optB88-vdW//rev-vdW-DF2 run on SiClF(ads) → SiCl(ads) + F(ads) on hexagonal MoSi2(10-11) (Si termination) (remark: the same calculation in rev-vdW-DF2 missed its lab check) finished: activation energy from the adsorbed reactant = 0.42 eV
transition-state theory on ωB97M-V//r2SCAN+rVV10 run on methylated amorphous SiO2 (a model of SiOCH), with 2.8 Si-CH3 and 1.4 OH per nm², carrying the product of Ru(chd)(CO)3 → Ru(chd)(CO)2* + CO, reaction Ru(chd)(CO)2* + H2 → Ru(chd)(CO)(H2)* + CO, 1.45 nm² cell, gas at 10 Pa (remark: not checked against measurements; an approximate top, which may be no true saddle; an unconfirmed saddle; one patch of a glass that a learned potential made; the slab may have a lower form; with estimated vibrations) finished: log k (base 10, k in s⁻¹) for the surface reaction from the adsorbed state at 250 °C = -3.5
LAK on r2SCAN geometries run on GaAs (F-43m) with Mg on 3.12% of the Ga sites (6.9×10²⁰ cm⁻³), periodic array of neutral dopants, at the undoped r2SCAN lattice, no spin-orbit coupling (remark: the same calculation in HSE06 missed its lab check) finished: computed bandgap shift upon doping, measured between the host-like band edges = 0.002 eV
HSE06 on HSE06+D3(BJ) geometries run on a-Al2O3 on monolayer WSe2, O atom (bonded to 2 H at 0.96 to 1.01 Å and 1 Al at 1.91 Å; 0.9 Å into the amorphous Al2O3 from the interface) in a stack (remark: one small model of the interface) finished: ground-state IAO charge of O = -0.67 e
r2SCAN run on monoclinic Ga2O3, hydrogen-oxygen pair (H_i–O_i), charge +1, at a 3-fold site of O, C1 symmetry, local vibrational mode: the highest of 4, mainly a stretch of O-H finished: proportion of the vibrational mode's kinetic energy localised on the hydrogen of the defect = 0.94, fractional contribution to the kinetic energy of the mode from one oxygen atom located 1.01 Å from the defect hydrogen = 0.06
r2SCAN+rVV10 run on wurtzite Al0.75Sc0.25N:Ca (6.25% of cation sites) with compensating N vacancies (2.08% of N sites), zero pressure, one Al33Sc12Ca3N47 SQS (remark: not checked against measurements) finished: cell parameter a = 3.277 angstrom, lattice constant c = 4.961 angstrom
LAK on r2SCAN geometries run on amorphous InGaZnO4 cooled from the melt at 270 K/ps, O atom (bonded to 1 In and 3 Zn; 3.99 Å from the defect) at an O vacancy holding one H (charge -1; as H on metal; the missing O was bonded to 1 In and 3 Zn; nearest metals In at 1.6 Å, In at 1.8 Å, Zn at 2.0 Å, Zn at 3.6 Å and In at 3.9 Å) (remark: such values missed their lab check; a learned potential made the glass; metals trap two of the electrons, and in HSE06 such forms are almost never as stable as charge +1; includes a lasting rearrangement of the glass) finished: ¹⁷O C_Q = 2.01 MHz
optB88-vdW//rev-vdW-DF2 run on rock-salt HfC [Fm-3m] (remark: not checked against measurements) finished: harmonic formation enthalpy at 298 K = -1.050 eV/atom
transition-state theory on HSE06-D3(BJ)//r2SCAN+rVV10 run on hydroxylated monoclinic ZrO2(-111), with 4.5 bridging OH per nm², reaction C4H10O3P* + H2 → BuPO3H2 + H* at a full inhibitor layer of butylphosphonic acid (bound by BuPO3H2 + OH* → PC4H10O3* + H2O; 4.5 per nm²), 1.33 nm² cell, gas at 10 Pa (remark: r2SCAN+rVV10 missed its lab check on layers' densities and losses; an unconfirmed saddle; other bonds change too; the reference surface relaxed to a lower form; the saddle may be that of another motion; with estimated vibrations) finished: log₁₀ of the net reaction rate per surface site (s⁻¹) at 150 °C, side reactions ignored = -31.4, log₁₀ of the net reaction rate per surface site (s⁻¹) at 250 °C, side reactions ignored = -23.8, log₁₀ of the net reaction rate per surface site (s⁻¹) at 350 °C, side reactions ignored = -19.4, log₁₀ of the net reaction rate per surface site (s⁻¹) at 450 °C, side reactions ignored = -16.3
optB88-vdW//rev-vdW-DF2 run on the reaction Ru(acac)2(CO)* → Ru(acac)2* + CO* on Ru(10-15), acac: acetylacetonate (remark: the same calculation in rev-vdW-DF2 missed its lab check) finished: activation energy from the adsorbed reactant = 0.01 eV
rev-vdW-DF2 run on TiSi [Pnma], (210) surface plane, outer planes as cut: Ti2/Si2/Si2/Ti2 at depths of 0.0/0.1/1.8/1.9 Å, axes: 6.5 × 3.6 × 5.0 Å (remark: not checked against measurements) finished: vacuum work function = 4.1 eV
RPBE on r2SCAN geometries run on Rh [Fm-3m], nickel at a substitutional site (NiRh) (remark: not checked against measurements) finished: Ni defect formation energy (reference: elemental bulk Ni) = 0.22 eV